Calculated properties

cubic potassium cadmium fluoride, conduction electrons by r²SCAN+SOC -> maximum power factor divided by relaxation time at 300 K 2.9 ×10¹⁰ W/(m K² s), maximum power factor divided by relaxation time at 600 K 8.1 ×10¹⁰ W/(m K² s), maximum power factor divided by relaxation time at 900 K 15 ×10¹⁰ W/(m K² s)
Zn2SnSiP4 (space group I-4), electrons by r²SCAN+SOC -> maximum power factor divided by relaxation time at 300 K 13 ×10¹⁰ W/(m K² s), maximum power factor divided by relaxation time at 600 K 42 ×10¹⁰ W/(m K² s), maximum power factor divided by relaxation time at 900 K 76 ×10¹⁰ W/(m K² s)